Calculated properties

Ga6AlAs4Sb3 (space group P1), P substituting for As (site 2 of 4), 1 in 8 by DFT-LDA → calculated gap between filled and empty levels 0.196 eV
In2GaPAs2 (space group P3m1), Pb substituting for In (site 3 of 4), 1 in 12 by DFT (PBEsol) → calculated gap between filled and empty levels 0.000 eV